First-principles data

Sr6AlGaO2 (Fm-3m)
functional: DFT-r2SCAN
remark: doubtful: the cell and its end members may not have kept one structure
energy of mixing from Sr3GaO and Sr3AlO in the Pm-3m structure: 0.518 meV/atom